First-principles data

PBEsol gives Hf3W3Si2C4 in P3m1 (same cell size and shape as Hf3W3Al2C4) a mean nearest-neighbour (NN) spacing of 2.295 Å and a mean bond length between the Si site and its 12 nearest neighbours of 2.984 Å.